First-principles data

MgMnTe2 (space group Pna21) by r2SCAN+rVV10 -> bulk modulus B 40 GPa